DFT results

| Compound | System | Functional | Remark | Isotropic component of the ¹⁷⁷Hf hyperfine tensor [MHz] | Axial part (A∥ − A_iso)/2 of the ¹⁷⁷Hf hyperfine tensor [MHz] |
|---|---|---|---|---|---|
| baddeleyite-type HfO₂ | point defect S_O, charge -1, spin 1/2, on the O site with 3 Hf at a mean 2.08 Å, about C1 symmetry, nucleus: Hf with 7 O at 2.05 to 2.26 Å, 5.58 Å from the atom with the most spin | HSE06 | hardly checked against measurements for such a metal; the orbital term is left out, and may be large; the isotropic part lacks core polarization | 12.4 | -0.31 |